DFT results

crystal, space group, system, theory, remark, result
bare (100) face of TiN, -, "tetrakis(dimethylamido)hafnium adsorbed on a full inhibitor layer of aniline (bound by aniline → C6H6N* + ½ H2; 4.5 per nm²), less one molecule per cell,, 1.78 nm² supercell, gas pressure 10 Pa", transition-state theory on optB88-vdW//r2SCAN+rVV10, not checked against measurements; with estimated vibrations, "log₁₀ of the equilibrium fractional surface coverage of the undissociated molecule at 250 °C, reactions excluded -7.5"
antipolar orthorhombic (Pbca) Hf0.5Zr0.5O2 with Ca on 3.12% of the cation sites and compensating vacancies on 1.56% of the O sites, -, "clamped to the polar phase's (001) plane at +3% biaxial strain, in its own lowest orientation, one quasi-random Zr16Hf15CaO63 cell", r2SCAN, not checked against measurements, smallest pseudocubic lattice constant 4.922 Å; intermediate edge length of the pseudocubic cell 5.207 Å; largest pseudocubic lattice parameter 5.427 Å
copper, "Fm-3m, No. 225", "relaxed [100] tensile loading at a fixed hydrostatic pressure of 8 GPa, with the pressurized crystal as the stress and strain reference", PBEsol, past the first instability in r2SCAN, true tensile stress σ at ε = 10% 12.9 GPa; true tensile stress σ at ε = 12.5% 16.5 GPa; true tensile stress σ at ε = 15% 20.1 GPa; true tensile stress σ at ε = 17.5% 23.4 GPa; true tensile stress σ at ε = 20% 26.4 GPa; true tensile stress σ at ε = 22.5% 29.1 GPa
gas-phase dissociative electron attachment e⁻ + AsH(iPr) → AsH + iPr⁻, -, -, PBE0-D3(BJ)//ωB97X-D3(BJ), not checked against measurements, thermodynamic threshold (T = 0 K) 2.65 eV
α-cristobalite SiO2(101) with a single-silanol density of 4.9 nm⁻², -, "band of the O-H stretch of OH bonded to Si (the lower in wavenumber of 2 such; one mode per cell) at the reacting site after the step O-H* + SiH2I2 → O-SiH2I* + HI, computational cell 1.6 nm² in area", PBEsol, "not checked against measurements; the product may have lower forms; rough, from few k-points", "infrared intensity per cell, sum of the two in-plane polarizations 670 km/mol"
"Ru(0001)-p(2×2)-O (θ = 1/4, hcp sites)", -, "Si atom (in SiH; bonded to H, and to O and 3 Ru of the surface; one of 2 alike) of reacted Si2H6 (split into 2 × SiH2 (on O and Ru) and 2 × H (on Ru)), areal coverage of 0.99 per square nanometer", r2SCAN ΔSCF on r2SCAN+rVV10 geometries, not checked against measurements; other products may be lower, "ΔBE(Si 2p3/2) vs. Si bonded to 3 H and Si in Si2H6(g) after adding Φ of the adsorbate-free surface -0.66 eV; initial-state Si 2p3/2 CLS vs Si bonded to 3 H and Si in Si2H6(g), with the adsorbate-free surface work function Φ added 2.14 eV; final-state contribution to the Si 2p3/2 core-level shift relative to Si bonded to 3 H and Si in gas-phase Si2H6 after adding the work function of the adsorbate-free surface -2.80 eV"
"iPrOH adsorbed on bare θ-TaN(0001), ending in Ta", -, "undissociated, 1.12 molecules/nm²", r2SCAN+rVV10, "the surface is metastable, as it has a lower form; at best metastable, as a reacted form is lower in r2SCAN+rVV10", closest bonding distance of adsorbate O to surface Ta 2.17 Å; largest-magnitude change in C-O bond length on adsorption (signed) 0.041 Å; largest-magnitude change in C-C bond length on adsorption (signed) -0.010 Å
gas-phase dissociation NHEt → NEt + H, -, parent molecule: ethylaminyl radical, B2GP-PLYP-D3(BJ)//ωB97X-D3(BJ), not checked against measurements, BDE(0 K) 3.57 eV
nickel monoaluminide, "Pm-3m, No. 221", "ledge along [010] on the (100) surface terminated by the Al layer, unreconstructed, monatomic height", PBEsol, not checked against measurements; not converged with the slab's thickness or the k-mesh; fitted to a few narrow terraces, inverse-square step repulsion constant A (A/w² contribution to the step energy per length at separation w) 731 meV Å
a-InGaZnO4, -, "Zn atom (neighbours O at 2.01, 2.03, 2.06 and 2.09 Å; H at 1.90 Å; nearest metal Zn at 2.86 Å; 1.9 Å from the defect) at an O vacancy holding one H (charge +1; as H on metal; the missing O was bonded to 1 In, 2 Ga and 1 Zn; nearest metals Zn at 2.0 Å, Ga at 2.2 Å, In at 2.3 Å, Zn at 3.3 Å and Ga at 3.4 Å)", LAK on r2SCAN geometries, such values missed their lab check; a learned potential made the glass; includes a lasting rearrangement of the glass, C_Q (e²qQ/h) of ⁶⁷Zn 13.6 MHz; asymmetry η_Q of the quadrupole coupling tensor 0.65
amorphous indium zinc oxide with an atomic In:Zn ratio of 1:5, -, "O atom (bonded to 4 Zn; 3.68 Å from the defect) at an O vacancy (charge 0; the missing O was bonded to 1 In and 4 Zn; nearest metals Zn at 1.7 Å, Zn at 1.7 Å, In at 2.3 Å, Zn at 2.3 Å and Zn at 2.4 Å)", HSE06 on r2SCAN geometries, such values missed their lab check; a learned potential made the glass; it may ionize in a larger cell, oxygen-17 quadrupolar coupling C_Q 3.57 MHz
amorphous In-Ga oxide (In:Ga = 1:2), -, "In atom (bonded to 5 O; to 6 O without the defect; 2.59 Å from the defect) at interstitial H (charge -1; as a hydroxyl; nearest metals In at 2.6 Å, In at 2.8 Å, Ga at 2.9 Å, Ga at 3.0 Å and Ga at 3.4 Å)", LAK on r2SCAN geometries, "such values missed their lab check, which had only other elements; a learned potential made the glass; metals trap two of the electrons, and in HSE06 such forms are almost never as stable as charge +1", ¹¹⁵In C_Q 180 MHz